DFT results

crystal & space group & system & theory & formation enthalpy [eV atom⁻¹] \\
\hline
TaNbInC & P63/mmc & - & DFT-r2SCAN & -0.52 \\
Y4C7 & P21/c & - & DFT-HSE06 & -0.35 \\
Ga3Cd4Cu2LiS10 & No. 5 & - & DFT-r2SCAN & -0.80 \\
Hf6Ge7Se7 & No. 139 & - & r2SCAN+rVV10 & -0.96 \\
AlGaZnHf & No. 47 & - & DFT-r2SCAN & -0.43 \\
Th3GeSi4 & No. 43 & - & DFT-HSE06 & -0.73 \\
PbBi6O20P4 & No. 2 & - & DFT-r2SCAN & -1.95 \\
Be3AlN3 & R-3 & - & DFT-r2SCAN & -1.20 \\
V9TiO25 & No. 2 & - & r2SCAN+U & -2.31 \\
CaCdBeSO4F4 & No. 119 & - & DFT-r2SCAN & -2.70 \\
BiAu2Ba2 & No. 71 & - & r2SCAN+rVV10 & -0.87 \\
CdSc16Ge11 & No. 81 & - & DFT-r2SCAN & -0.84 \\
Mg4As2Te & Fd-3m & - & r2SCAN+rVV10 & -0.83 \\
Nb2SiS4F3 & No. 160 & - & vdW-DF3-opt2 & -1.87 \\
H2SiCO & Cmc21 & - & r2SCAN+rVV10 & -1.07 \\
Al2ZnGeP4 & No. 82 & - & DFT-r2SCAN & -0.50 \\
Nb8TaC3P5SBr & No. 156 & - & r2SCAN+D4 & -0.99 \\
SnPbK2Br2Cl4 & No. 14 & - & r2SCAN+rVV10 & -1.59 \\
Co2BaGe2 & No. 139 & - & DFT-r2SCAN & -0.33 \\
W3VNi4O16 & No. 3 & - & DFT-r2SCAN & -1.94 \\
SnIn15MgK15O32 & No. 8 & - & r2SCANh & -1.81 \\
BeHg4Se5 & No. 82 & - & r2SCAN+rVV10 & -0.35 \\
Sn4Zr5 & No. 193 & - & DFT (LDA) & -0.68 \\
Hf5Y3N9 & No. 8 & - & DFT-r2SCAN & -1.92 \\
K4Ba10CuNb15O50 & P2/m & - & DFT-r2SCAN & -3.00 \\
Cu3Ba3KP3 & No. 160 & - & r2SCAN+rVV10 & -0.72 \\
SrCrN2 & P21/c & - & DFT-r2SCAN & -0.95 \\
Tc3C2 & No. 63 & - & DFT-r2SCAN & 0.19 \\
Y32ON31 & No. 221 & spin polarization neglected & DFT-r2SCAN & -2.01 \\
LiNb2S4 & R-3m & - & optB86b-vdW & -1.31 \\
CuGd2O4 & No. 139 & - & r2SCAN+U+rVV10 & -2.96 \\
Pt4Br7F9 & No. 1 & - & r2SCAN+rVV10 & -0.98 \\